Ir3Zn in P4/mmm was studied in MN12-SX, where its density of states within about 0.2 eV of the Fermi level equals 0.461 states/eV per atom and its mean Fermi velocity equals 7.345 10⁵ m/s.